DFT results

When PtS4Zr in P2/m, #10 (-2% biaxial strain in the (100) plane) is calculated with PBE+D3(BJ), the calculated band gap is 0.49 eV.